Simulation summary

r2SCAN+rVV10 run on OH-terminated SiO₂(101) (α-cristobalite, single silanols, 4.9 OH nm⁻²), etch step (*CH2)SiF3 + HF(g) + NH3(g) → *CH3 + NH3(g) + SiF4(g) (HF breaking the last Si-C back bond, with NH3 as the proton's relay), lateral cell size: 1.63 nm² (remark: the saddle covers only a later part of the step) finished: outward dipole moment of the cell at the TS relative to the unreacted surface = -0.27 e Å
r2SCAN+rVV10 run on Ge(110) surface with each topmost Ge atom bonded to one H atom, etch step (*Ge)(*GeH)2Ge(OH) + H2O(g) + H2O(g) → (*GeH)2Ge(OH)2 + *GeH + H2O(g) (H2O breaking the Ge-Ge back bond, with a second H2O as the proton's relay), lateral cell size: 1.36 nm² finished: outward surface dipole change per cell from before to after the step, with any gas-phase product removed = -0.07 e Å
r2SCAN+rVV10 run on clean Si(111)-(2×2) adatom reconstruction, reaction Si3H8(g) → Si2H5* + SiH3* (dissociative adsorption; Si2H5 goes to the Si adatom and SiH3 to the Si rest atom) at an adatom and the nearest rest atom (bare Si and bare Si), computational cell spanning 1.54 nm^2 finished: outward dipole moment of the cell at the transition state relative to the unreacted surface = 0.14 e Å, change in the supercell's outward dipole moment upon forming the adsorbed products from the surface before the step = 0.13 e Å
r2SCAN+rVV10 run on β-Si₃N₄ (0001) slab, Si-H coverage 6.0 nm⁻² and NH coverage 6.0 nm⁻², etch step (*N)2(*NH)SiH + HCl(g) → (*N)(*NH)SiHCl + *NH (HCl breaking the Si-N back bond (to *N)), lateral cell size: 1.50 nm² finished: change in the slab's outward dipole per simulation cell from the unreacted surface to the products before desorption = -0.39 e Å
r2SCAN+rVV10 run on Si0.5Ge0.5(100)-(2×1), with one Cl on each dimer atom, etch step (*Ge)2(*GeCl)SiCl + Cl2(g) → (*Ge)(*GeCl)SiCl2 + *GeCl (Cl2 breaking the Si-Ge back bond), at the Si that starts bonded to Cl at 2.04, Ge at 2.38, Ge at 2.39 and Ge at 2.46 Å, whose 2.39 Å bond breaks, 1.22 nm² cell (remark: one random arrangement of the alloy) finished: outward surface dipole change per cell from before to after the step, with any gas-phase product removed = 0.02 e Å